- melt-quenched amorphous InGaZnO₄ (quench rate 270 K/ps), mean spectrum of 8 random O atoms, defect-free, quenched sample 8, 1 eV broadening, energy scale calibrated to ZnO's measured peak: LAK with a full core hole on r²SCAN geometries (remark: not checked against measurements; a learned potential made the glass) O K-edge absorption intensity at the top of peak 1 of 2 (as a cross section) 0.94 Mb, maximum cross-section σ_max of O K-edge absorption peak 2 of 2 0.72 Mb
- a-GaZnO (Ga:Zn = 1:1), O atom (neighbours Ga at 1.85 Å (which has 4 O), Zn at 1.92 Å (4 O), Zn at 2.02 Å (4 O)), defect-free, quenched sample 5, 1 eV broadening, energy scale calibrated to ZnO's measured peak: r²SCAN with a full core hole (remark: not checked against measurements; a learned potential made the glass) O K-edge absorption intensity at the top of peak 1 of 4 (as a cross section) 0.86 Mb, maximum cross-section σ_max of O K-edge absorption peak 2 of 4 1.13 Mb, oxygen K-edge X-ray absorption cross section at peak 3 of 4 0.37 Mb, cross section at the 4th of 4 maxima in the O K-edge XANES 0.37 Mb
- amorphous mixed oxide of indium, gallium and zinc in the atomic proportions 1:3:2, O atom (neighbours Ga at 1.83 Å (which has 4 O), Zn at 1.97 Å (4 O), In at 2.08 Å (4 O)), defect-free, quenched sample 7, 1 eV broadening, energy scale calibrated to ZnO's measured peak: r²SCAN with a full core hole (remark: not checked against measurements; a learned potential made the glass) O K-edge absorption intensity at the top of peak 1 of 3 (as a cross section) 0.84 Mb, maximum cross-section σ_max of O K-edge absorption peak 2 of 3 1.21 Mb, oxygen K-edge X-ray absorption cross section at peak 3 of 3 0.39 Mb
- a-GaZnO (Ga:Zn = 2:1), O atom (neighbours Ga at 1.83 Å (which has 3 O), Ga at 1.98 Å (5 O), Ga at 2.07 Å (5 O); 2.87 Å from the defect) at an O vacancy (charge 0; the missing O was bonded to 2 Ga and 1 Zn; nearest metals Ga at 1.5 Å, Ga at 1.6 Å, Zn at 1.6 Å, Zn at 3.7 Å and Ga at 3.8 Å), 1 eV broadening, energy scale calibrated to ZnO's measured peak: r²SCAN with half a core hole (remark: not checked against measurements; a learned potential made the glass) O K-edge absorption intensity at the top of peak 1 of 2 (as a cross section) 0.85 Mb, maximum cross-section σ_max of O K-edge absorption peak 2 of 2 1.24 Mb
- amorphous Ga-Zn oxide (Ga:Zn = 1:2), O atom (neighbours Zn at 1.97 Å (which has 4 O), Zn at 1.97 Å (4 O), Zn at 1.98 Å (4 O), Zn at 2.25 Å (4 O); 2.31 Å from the defect) at an O vacancy (charge 0; the missing O was bonded to 4 Zn; nearest metals Zn at 1.7 Å, Zn at 1.8 Å, Zn at 2.0 Å, Zn at 3.1 Å and Zn at 3.3 Å), 1 eV broadening, energy scale calibrated to ZnO's measured peak: r²SCAN with a full core hole (remark: not checked against measurements; a learned potential made the glass) O K-edge absorption intensity at the top of peak 1 of 2 (as a cross section) 1.02 Mb, maximum cross-section σ_max of O K-edge absorption peak 2 of 2 0.60 Mb
- a-InZnO (In:Zn = 1:1), O atom (of a hydroxyl; neighbours Zn at 2.03 Å (which has 5 O), In at 2.27 Å (6 O), In at 2.36 Å (5 O); H at 0.984 Å; 0.98 Å from the defect) at interstitial H (charge +1; as a hydroxyl; nearest metals Zn at 2.5 Å, Zn at 2.6 Å, Zn at 2.6 Å, In at 2.6 Å and In at 2.8 Å), 1 eV broadening, energy scale calibrated to ZnO's measured peak: r²SCAN with half a core hole (remark: not checked against measurements; a learned potential made the glass) O K-edge absorption intensity at the top of peak 1 of 2 (as a cross section) 0.75 Mb, maximum cross-section σ_max of O K-edge absorption peak 2 of 2 1.49 Mb
- a-InZnO (In:Zn = 5:1), O atom (neighbours In at 2.07 Å (which has 6 O), In at 2.07 Å (5 O), In at 2.11 Å (6 O)), defect-free, quenched sample 1, 1 eV broadening, energy scale calibrated to ZnO's measured peak: LAK with a full core hole on r²SCAN geometries (remark: not checked against measurements; a learned potential made the glass) O K-edge absorption intensity at the top of peak 1 of 3 (as a cross section) 1.11 Mb, maximum cross-section σ_max of O K-edge absorption peak 2 of 3 0.63 Mb, oxygen K-edge X-ray absorption cross section at peak 3 of 3 0.49 Mb
- amorphous mixed oxide of indium, gallium and zinc in the atomic proportions 1:4:1, O atom (neighbours Ga at 1.81 Å (which has 4 O), Ga at 1.92 Å (5 O), Ga at 1.97 Å (5 O)), defect-free, quenched sample 8, 1 eV broadening, energy scale calibrated to ZnO's measured peak: r²SCAN with a full core hole (remark: not checked against measurements; a learned potential made the glass) O K-edge absorption intensity at the top of peak 1 of 2 (as a cross section) 1.64 Mb, maximum cross-section σ_max of O K-edge absorption peak 2 of 2 0.57 Mb
- a-InZnO (In:Zn = 2:1), O atom (neighbours Zn at 1.97 Å (which has 4 O), In at 2.20 Å (5 O), In at 2.27 Å (7 O), In at 2.37 Å (6 O); 2.76 Å from the defect) at an O vacancy (charge +2; the missing O was bonded to 3 In; nearest metals In at 2.1 Å, In at 2.6 Å, In at 3.4 Å, In at 3.5 Å and In at 3.5 Å), 1 eV broadening, energy scale calibrated to ZnO's measured peak: LAK with a full core hole on r²SCAN geometries (remark: not checked against measurements; a learned potential made the glass) O K-edge absorption intensity at the top of peak 1 of 2 (as a cross section) 1.30 Mb, maximum cross-section σ_max of O K-edge absorption peak 2 of 2 0.65 Mb
- a-GaZnO (Ga:Zn = 5:1), O atom (neighbours Ga at 1.82 Å (which has 4 O), Zn at 1.95 Å (4 O), Zn at 2.01 Å (4 O)), defect-free, quenched sample 1, 1 eV broadening, energy scale calibrated to ZnO's measured peak: r²SCAN with half a core hole (remark: not checked against measurements; a learned potential made the glass) O K-edge absorption intensity at the top of peak 1 of 4 (as a cross section) 0.96 Mb, maximum cross-section σ_max of O K-edge absorption peak 2 of 4 0.84 Mb, oxygen K-edge X-ray absorption cross section at peak 3 of 4 0.82 Mb, cross section at the 4th of 4 maxima in the O K-edge XANES 0.50 Mb
- amorphous mixed oxide of indium, gallium and zinc in the atomic proportions 3:2:1, O atom (neighbours Ga at 1.93 Å (which has 4 O), Zn at 1.97 Å (4 O), Ga at 2.00 Å (4 O), In at 2.21 Å (5 O); 2.47 Å from the defect) at an O vacancy (charge +2; the missing O was bonded to 2 In, 1 Ga and 1 Zn; nearest metals Ga at 2.0 Å, In at 2.1 Å, Zn at 2.2 Å, In at 2.2 Å and In at 3.4 Å), 1 eV broadening, energy scale calibrated to ZnO's measured peak: LAK with a full core hole on r²SCAN geometries (remark: not checked against measurements; a learned potential made the glass) cross-section at the top of the only O K-edge NEXAFS peak 1.49 Mb
- amorphous In-Ga oxide (In:Ga = 2:1), O atom (of a hydroxyl; neighbours In at 2.19 Å (which has 6 O), In at 2.34 Å (6 O), In at 2.49 Å (6 O); H at 0.979 Å; 0.98 Å from the defect) at interstitial H (charge +1; as a hydroxyl; nearest metals In at 2.5 Å, In at 2.7 Å, In at 2.7 Å, In at 2.8 Å and In at 2.9 Å), 1 eV broadening, energy scale calibrated to ZnO's measured peak: r²SCAN with a full core hole (remark: not checked against measurements; a learned potential made the glass) O K-edge absorption intensity at the top of peak 1 of 3 (as a cross section) 0.84 Mb, maximum cross-section σ_max of O K-edge absorption peak 2 of 3 0.94 Mb, oxygen K-edge X-ray absorption cross section at peak 3 of 3 1.07 Mb